DFT results

amorphous Si22Te78 / r2SCAN with HSE06's shift (remark: a learned potential made the glass) / index of refraction at 1550 nm: 3.463
non-crystalline Se33Si14Te53 / r2SCAN with HSE06's shift (remark: a learned potential made the glass) / index of refraction at 1550 nm: 3.493